First-principles data

| formula | symmetry | case | measured | method | remark | result |
|---|---|---|---|---|---|---|
| NbCoSi | F-43m | - | - | DFT (LDA) | - | mean atomic volume 14.2 A^3/atom |
| Ba2AuAs | R-3m | - | - | DFT-r2SCAN | - | electron effective mass m* 0.31 m_0 |
| tetragonal Ge1 O8 Pb3 | P-4m2 | - | - | DFT (LDA) | doubtful: it includes the strain energy of another functional's geometry | formation energy from the elements -1.17 eV atom⁻¹ |
| hexagonal Te4 W3 | P6_3/m | [1-100] axis strained uniaxially by -1.5% | - | PET-OMat-S (machine-learned potential) | - | ΔE vs. the undeformed cell 1.811 meV/atom; longitudinal stress in uniaxial tension (+) or compression (−) -1.566 GPa |
| tetragonal Ag1 Ni1 Ti2 | P4/mmm | - | - | DFT-r2SCAN | - | mass per unit volume 7.278 g/cm^3; mean NN distance 2.630 Å; cell parameter a 2.744 Å; c-axis lattice parameter 7.946 Å; mean distance between the titanium site and the 13 closest atoms 2.822 Å |
| cubic ordered Ti0.5Zr0.5Zn | Fm-3m | constrained to the HfZrZn2 lattice | - | DFT-HSE06 | - | D(E) averaged from about 0.2 eV below to about 0.2 eV above EF 0.297 states/eV per atom |
| orthorhombic Al3 Co1 Cu3 Ni2 Zn3 | Cmm2 | - | - | SG4 | - | mean atomic volume 12.1 A^3/atom |
| orthorhombic Fe5 Ga1 | Cmmm | +1.6% (001) biaxial strain, out-of-plane dimension fixed | - | DFT-r2SCAN | without LO-TO splitting | highest phonon wavenumber at q = 0 (without LO–TO splitting) 284 1/cm |
| monoclinic Ag1 Cd1 Cl3 | C2/m | - | - | DFT (LDA) | - | mean atomic volume 22.8 A^3/atom |
| tetragonal Hf2 Rh1 Zr1 | P4/mmm | - | - | DFT-HSE06 | - | formation energy from the elements -0.50 eV atom⁻¹ |
| CaMg5Ge2O2 | Imm2 | - | - | DFT (LDA) | - | theoretical VBM–CBM gap 0.00 eV |
| monoclinic N2 O1 Si2 | Cc | - | N2 O1 Si2 (sinoite, Cmc21): density = 2.84 g/cm³ (calculated density) | DFT-r2SCAN | - | mass per unit volume 2.964 g/cm^3; mean NN distance 1.675 Å; cell parameter a 9.316 Å; b 5.136 Å; c-axis lattice parameter 5.547 Å; conventional unit cell angle β 122.2 deg |